First-principles data

1. freestanding (111)-oriented ZrO2 thin film 5 cation layers thick, cut from the ferroelectric orthorhombic Pca2_1 phase, c as the polar axis, uptake of 3 H2O per surface plus transfer of 1 H⁺ from the positive to the negative surface, cell area 46 Å²: r2SCAN+rVV10 (remark: not checked against measurements) vertical distance from cation layer 1 to cation layer 2, counted from the surface with positive bound charge 2.928 angstrom, vertical distance from cation layer 2 to cation layer 3, counted from the surface with positive bound charge 2.953 angstrom, vertical distance from cation layer 3 to cation layer 4, counted from the surface with positive bound charge 2.963 angstrom, vertical distance from cation layer 4 to cation layer 5, counted from the surface with positive bound charge 2.959 angstrom
2. a free-standing (-101) film of 8 cation layers cut from monoclinic (P21/c) HfO2, with 1 HCl taken up on each face per 35 Å² cell: r2SCAN+rVV10 (remark: not checked against measurements) distance between cation planes 1 and 2, counting inward from the surface (average of top and bottom faces) 1.863 angstrom, distance between cation planes 2 and 3, counting inward from the surface (average of top and bottom faces) 2.037 angstrom, distance between cation planes 3 and 4, counting inward from the surface (average of top and bottom faces) 1.975 angstrom, distance between cation planes 4 and 5, counting inward from the surface (average of top and bottom faces) 1.968 angstrom
3. slab model of the tetragonal Hf0.5Zr0.5O2 (100) surface (P42/nmc, free-standing, 8 cation layers), clean film at a biaxial strain of +3%, Hf planes alternating with Zr planes, indexed to a 3.6 × 3.6 × 5.2 Å bulk cell: r2SCAN+rVV10 (remark: not checked against measurements; it may have no barrier to the lower form; only metastable) distance between cation planes 1 and 2, counting inward from the surface (average of top and bottom faces) 1.561 angstrom, distance between cation planes 2 and 3, counting inward from the surface (average of top and bottom faces) 1.799 angstrom, distance between cation planes 3 and 4, counting inward from the surface (average of top and bottom faces) 1.679 angstrom, distance between cation planes 4 and 5, counting inward from the surface (average of top and bottom faces) 1.822 angstrom